Calculated properties

## amorphous SiO2 with 4.1 OH per nm², C atom (in C6H16NSi; bonded to 3 H and C; one of 4 alike) of reacted SiH3(NiPr2) (split into C6H16NSi (on O) and H (on Si)), coverage 0.69 per nm²
PBEsol ΔSCF on r2SCAN+rVV10 geometries results
remark: its lab check passed, but had no case like this; one small patch, and a learned potential made the glass; the surface is metastable, as it has a lower form; other products may be lower
carbon 1s ionisation energy referred to the adsorbate-free surface's vacuum level after calibration against a single measured line: 290.11 eV

## a-Ga-Zn-O (cation ratio Ga:Zn = 1:5), Zn atom (bonded to 5 O; 3.84 Å from the defect) at interstitial H (charge -1; as H on metal; nearest metals Zn at 1.6 Å, Zn at 1.8 Å, Zn at 1.9 Å, Zn at 3.3 Å and Zn at 3.4 Å)
r²SCAN results
remark: not checked against measurements; a learned potential made the glass; usually not the lowest form at this charge; without the cell's charged background, about 0.2 eV higher per unit of positive charge; with the core hole its sign may differ
initial-state Zn 1s core-level shift (CLS) from the mean Zn binding energy in the defect-free film: -0.49 eV
defect-induced initial-state shift in the Zn 1s binding energy of the same atom: -0.24 eV